DFT results

Within rev-vdW-DF2, the transition state of N penetration into the stepped Rh(211) surface (the most weakly bound atom of an adsorbed layer of 9.9 N atoms/nm² (7 per cell), with the others left on the surface, between its most stable site up to 2.15 Å deep and that 2.15 to 4.3 Å deep) (remark: a whole plane shifted sideways, so it may depend on the slab's size) is found to have a height of N relative to the top atomic plane of the clean surface of -2.24 Å, a closest nitrogen–rhodium contact distance of 1.82 Å, a d(N–N) to the nearest other atom of the adlayer of 3.71 Å and a partial charge on N from Bader analysis of -0.73 e. nitrogen interstitial in the subsurface region of Mo(111) (the most weakly bound atom of an adsorbed layer of 5.8 N atoms/nm² (3 per cell), with the others left on the surface, most stable site 2.15 to 4.3 Å deep) was studied in rev-vdW-DF2, where its height of N relative to the top atomic plane of the clean surface equals -4.23 Å, its closest nitrogen–molybdenum contact distance equals 1.96 Å, its d(N–N) to the nearest other atom of the adlayer equals 5.22 Å and its partial charge on N from Bader analysis equals -1.45 e.